Calculated properties

With HISS, we obtain for an ordered Ba$_{0.5}$Ca$_{0.5}$S(11-20) slab in P6$_3$/mmc (4.2-Å-thick slab) a computed E$_g$ of 3.52 eV.